HSE06 hybrid DFT gives a substitutional sulfur impurity at the oxygen site in orthorhombic lead zirconium oxide (4f position, CN = 2 (Zr), average bond length 2.05 Å) a closest sulfur–oxygen distance, charge state +6 of 1.54 Å, a S dopant offset from the lattice site at q = +6 of 2.06 Å, a closest sulfur–zirconium distance, charge state 0 of 2.45 Å, a S dopant offset from the lattice site at q = 0 of 0.05 Å, a closest sulfur–zirconium distance, charge state -2 of 2.48 Å and a S dopant offset from the lattice site at q = -2 of 0.17 Å.